DFT results

Task: estimate the LAK ΔSCF on r2SCAN geometries result for the nearest metal to an H on metal at an O vacancy holding one H (charge -1; with two electrons trapped on metals) in amorphous InGaZnO4 (remark: not checked against measurements; a learned potential made the glass; without the cell's charged background, about 0.2 eV higher per unit of positive charge; most sites may ionize in a larger cell; some sites include a lasting rearrangement of the glass; most sites are probably less stable than at charge +1).
Answer: ΔEB(Ga 2p) relative to the Ga average in the defect-free film (mean of 18 sites where the atom is Ga) -0.18 eV, minimum Ga 2p core-level shift (CLS) across 18 Ga sites, referenced to the mean Ga binding energy in the defect-free film -0.51 eV, Ga 2p binding energy minus its mean over Ga atoms in the defect-free film, highest of 18 sites where the atom in question is Ga 0.26 eV, Ga 2p core-level shift (CLS) from the mean Ga 2p binding energy of the defect-free film, averaged over the 11 sites with 3 O and 1 H nearest neighbours -0.11 eV, Ga 2p core-level shift (CLS) from the mean Ga 2p binding energy of the defect-free film, averaged over the 6 sites with 4 O and 1 H nearest neighbours -0.26 eV and ΔEB(In 3d) relative to the In average in the defect-free film (mean of 13 sites where the atom is In) -0.18 eV